Calculated properties

With transition-state theory on r²SCAN+rVV10, we obtain for the reaction OH* + AcOH → OAc* + H2O (AcOH = acetic acid) on amorphous HfO2 with 6.7 OH per nm² (1.19 nm² cell, gas at 10 Pa) (remark: not checked against measurements; one patch of a glass that a learned potential made; with estimated vibrations) a Arrhenius activation energy of desorption of the gaseous product (250 °C) of 0.44 eV, a log10 of the prefactor of desorption of the gaseous product in s⁻¹ (250 °C) of 15.9 and a log10 of the rate constant of desorption of the gaseous product in s⁻¹ (250 °C) of 11.7. With hybrid DFT (HSE06), we obtain for Re on Mo's site beside O on S's site in free-standing monolayer 2H-MoS2 (remark: depends on the cell's size; such values missed their lab check) a transition level above valence band (0/-1) of 2.44 eV, a transition level below conduction band (0/-1) of -0.22 eV and a transition level relative to the vacuum level (0/-1) of -3.94 eV. With ωB97X-D3(BJ), we obtain for gaseous Si(vinyl)3⁻ (singlet, anion of: trivinylsilicon) a shortest Si-C distance (center to ligand) of 1.912 Å, a longest Si-C distance (center to ligand) of 1.921 Å, a smallest C-Si-C angle of 97 degrees and a largest C-Si-C angle of 100 degrees. Calculations on the reaction cyclo[CH(O)CHCHCHCHCH]* → cyclo[CCHCH(O)CHCHCH]* + H* on Ru(10-15) with r²SCAN+rVV10//rev-vdW-DF2 (remark: the same calculation in rev-vdW-DF2 missed its lab check) yield an activation barrier from the adsorbed reactant of 0.62 eV. Calculations on the reaction Ir(EtCp)* + H* → Ir* + EtCpH* on Al/Ir-terminated IrAl(110) (EtCpH: 1-ethylcyclopentadiene) with rev-vdW-DF2 (remark: this method puts whole depositions too far uphill) yield a reaction energy (each species adsorbed separately) of 1.03 eV. With PBEsol ΔSCF on r²SCAN+rVV10 geometries, we obtain for a surface Al atom (bonded to 6 Ni and 4 Al, and to As of the adsorbate; level with the adsorbate-free surface's top heavy atom; one of 2 alike) beside reacted AsH3 (split into AsH (on Al and Ni) and 2 × H (on Ni)) on bare NiAl(110) (coverage 1.08 per nm²) (remark: its lab check passed, but had no case like this; other products may be lower) a core-level Al 2p3/2 binding-energy shift (relative to the substrate's own line) of 0.28 eV. With DFT (r2SCAN), we obtain for O at the Σ7(321)[-111] symmetric tilt GB in fcc Rh (interstitial solute, N/A = 1.23 nm⁻²) a shortest O-Rh distance of 2.03 Å, a Bader charge of the O solute of -0.90 e and an expansion normal to the boundary, relative to the clean one of 0.06 Å. Calculations on the reaction Si* + F* + Hacnac(g) → Si(acnac)* + HF(g) (acnac = 4-iminopent-2-en-2-olate) at a top Si atom (originally bonded to 3 O and 1 F) on α-cristobalite SiO2(101) with 4.9 F per nm² (1.63 nm² cell) with ωB97M-V//r²SCAN+rVV10 (remark: not checked against measurements) yield a reaction energy of the ligand's uptake of 0.20 eV. With r²SCAN+rVV10, we obtain for the reaction Si-O + HBr → Si-Br + H-O of one molecule with one Si-O bond in methylated silica glass (SiCOH) with equal numbers of methyl groups and Si atoms (simulation cell Si₂₂C₂₂O₃₃H₆₆) (at one 1.64 Å bond picked for a low transition state, with the attacked Si bonded to O at 1.62, O at 1.64, O at 1.65 and C at 1.84 Å, and the leaving O to 2 Si at an angle of 127° to the bond) (remark: this method missed its lab check on reaction energies; the glass is a bond-switching model) a reaction energy (from the free gas and the empty glass, negative if favourable) of 0.14 eV. Calculations on a Cuᵢ center in wurtzite cadmium(II) sulfide with DD-RSH-CAM (remark: a lower state may be missing; this method missed its lab check on levels) yield an emission width at 300 K (electron capture at charge +2) of 0.38 eV. Calculations on F on O's site in amorphous In-Ga-Zn oxide (In:Ga:Zn = 1:3:6) (at an O site originally bonded to Ga at 1.87 Å, Ga at 1.92 Å, Zn at 2.02 Å, In at 2.42 Å, Fermi level at the conduction band minimum, against ½F2 and ½O2) with HSE06 (relaxed in HSE06) (remark: a learned potential made the glass; not checked against measurements; one site in one model; may include the glass's own relaxation; the ion has left its site, so it's more like an interstitial near a neutral vacancy) yield a formation energy (charge -1) of 0.63 eV. Calculations on the reaction HfCp(NMe2)3 → C11H22HfN3* + H* (by C-H scission; HfCp(NMe2)3 = (cyclopentadienyl)tris(dimethylamido)hafnium) at a full inhibitor layer of methanethiol (bound by MeSH → CH3S* + ½ H2; 6.1 per nm²) on Cu(111) (clean surface) (at a gas pressure of 10 Pa, in a 1.48 nm² simulation cell) with transition-state theory on optB88-vdW//r²SCAN+rVV10 (remark: not checked against measurements; the inhibitors move aside, over an unknown barrier; with estimated vibrations) yield a Arrhenius activation energy of the reaction from the adsorbed state (250 °C) of 2.09 eV, a log10 of the rate constant of the reaction from the adsorbed state in s⁻¹ (250 °C) of -7.4 and a log10 of the reaction probability per collision (250 °C) of -18.7. With r²SCAN+rVV10, we obtain for the reaction MoOF4 → MoOF4* (in which the surface's Si-H bond parts) on Si(100)-(2×1), with one H on each dimer atom (1.18 nm² cell) (remark: not checked against measurements; other bonds change too; the path was followed in a higher electronic state) a reaction energy (from the separated reactants to the adsorbed products) of -1.05 eV. With RPBE at r²SCAN's lattice, we obtain for a Cᵢ-Sc(Si) pair in 4H-carborundum [P6₃mc] (4H polytype, charge -1, Cs symmetry, local vibrational mode: the 2nd highest of 3, mainly a stretch of Si-C) (remark: may lie within the host's longitudinal optical band) a harmonic wavenumber of 965 cm-1. With LAK on r²SCAN geometries, we obtain for a Ga atom (neighbours O at 1.84, 1.86 and 1.86 Å; nearest metal Ga at 2.85 Å; 1.84 Å from the defect) with the most spin in its sphere at an O vacancy holding one H (charge 0; as H on metal; the missing O was bonded to 3 Ga; nearest metals Ga at 1.8 Å, Ga at 1.8 Å, Ga at 2.0 Å, Ga at 3.5 Å and Zn at 3.5 Å) in amorphous multicomponent oxide with In, Ga and Zn cations in a mole ratio of 1:3:2 (remark: a learned potential made the glass; it may ionize in a larger cell; this form is never the stable one in HSE06) a net s spin on the atom (in its PAW sphere) of 0.081 electrons, a net p spin on the atom (in its PAW sphere) of 0.085 electrons and a net d spin on the atom (in its PAW sphere) of 0.007 electrons. With HSE06 on r²SCAN geometries, we obtain for an O atom (bonded to 1 Ga and 2 Zn at 1.80 to 2.01 Å) in amorphous In-Ga-Zn oxide (In:Ga:Zn = 2:1:2) (defect-free, quenched sample 3) (remark: such values missed their lab check; a learned potential made the glass; the sign means little, as η is near 1) a quadrupole coupling C_Q of ¹⁷O of 3.37 MHz. With hybrid DFT (HSE06), we obtain for adjacent Se vacancies in the same plane of free-standing monolayer 1T-PtSe₂ (remark: such values missed their lab check) a transition level above valence band (-1/-2) of 2.32 eV, a transition level below conduction band (-1/-2) of -0.34 eV and a transition level relative to the vacuum level (-1/-2) of -3.82 eV. With harmonic transition-state theory on optB88-vdW//rev-vdW-DF2, we obtain for the loss of one Cl atom from adsorbed SiCl₃ to the Ir(111) surface, leaving SiCl₂* and Cl* (remark: the same calculation in rev-vdW-DF2 missed its lab check on barriers) a log10 of the forward rate constant in s⁻¹ (200 °C) of 7.7, a log10 of the forward rate constant in s⁻¹ (300 °C) of 8.5, a log10 of the forward rate constant in s⁻¹ (400 °C) of 9.1 and a log10 of the backward rate constant in s⁻¹ (300 °C, per site at unit coverages) of 5.8. Calculations on charge-compensated wurtzite AlN with 4.17% of the cation sites and 4.17% of the N sites vacant (fully relaxed Al₄₆N₄₆ supercell, single-domain) with DFT (PBEsol) yield a piezoelectric constant e33 of 1.57 C/m², a piezoelectric constant e31 of -0.57 C/m², a piezoelectric constant e15 of -0.27 C/m² and a piezoelectric constant e31,f of a clamped film of -1.10 C/m². Calculations on a Na(Al) center in zincblende aluminium phosphide [F-43m] (1×10²⁰ cm⁻³ of defects in the -2 charge state, neglecting phonon-carrier scattering) with HSE06 (partly with r²SCAN force constants) + T-matrix and Boltzmann transport (remark: the same calculation in r2SCAN missed its lab check on dopants that give free carriers; the defect's scattering is probably a little low) yield a mean phonon-defect scattering rate from the force-constant change alone (1 THz) of 0.31 ns⁻¹, a mean phonon-defect scattering rate from the force-constant change alone (1.5 THz) of 2.2 ns⁻¹, a mean phonon-defect scattering rate from the force-constant change alone (2 THz) of 22 ns⁻¹, a mean phonon-defect scattering rate from the force-constant change alone (3 THz) of 89 ns⁻¹, a mean phonon-defect scattering rate from the force-constant change alone (4 THz) of 120 ns⁻¹ and a mean phonon-defect scattering rate from the force-constant change alone (6 THz) of 94 ns⁻¹. Calculations on Si substituting for Ru at the metastable form of the coincidence interface of RuAl(110) with O-terminated α-quartz SiO2(0001) (solute replacing Ru, d = 0.5 Å from the interface plane, solute density 1/1.26 nm⁻², coincidence cell 10:6, twist 0°, ε(SiO₂) = 1.1%, -1%) with DFT (r2SCAN) (remark: not checked against measurements; an idealized interface, with no sites tried inside the SiO2; the partner has distorted; the clean interface may be only metastable; may not be fully relaxed; the host has moments that may be an artifact; the interface was relaxed in a higher electronic state) yield a segregation energy from a substitutional site in bulk RuAl (negative if bound) of -2.69 eV. Calculations on a Cl atom (in Cl3Mo; bonded to Mo, and to Al of the surface; one of 3 alike) of the adsorbed product of the step MoCl4* → MoCl3* + Cl* (earlier: MoCl5 dissociates at its bond to Cl) on bare Al(111) slab (0.91 nm⁻² coverage) with PBEsol ΔSCF on r²SCAN+rVV10 geometries (remark: not checked against measurements; the product may have lower forms) yield a core-level Cl 2p3/2 binding-energy shift (relative to Cl bonded to H in gaseous HCl, after adding the adsorbate-free surface's work function) of -4.48 eV. Calculations on substitutional Tc on the Ga site in InGaZnO<sub>4</sub> (indium gallium zinc oxide) [P2/m] (Ga and Zn ordered in rows, charge +2, spin 1, about Cs symmetry, nucleus: Tc with 5 O at 1.78 to 2.10 Å, part of the defect and with the most spin) with r²SCAN on HSE06 geometries (remark: not checked against measurements) yield a quadrupole coupling eQVzz/h of ⁹⁹Tc of 54.8 MHz. Calculations on H interstitial at the (111) intrinsic stacking fault in boron nitride (BN) [F-43m] (defect charge of +1) with PBEsol on r²SCAN geometries (remark: not checked against measurements) yield a segregation energy (on the lowest site in the fault, negative if bound, from the side of the polar fault on which the guest's energy is lower) of -0.121 eV.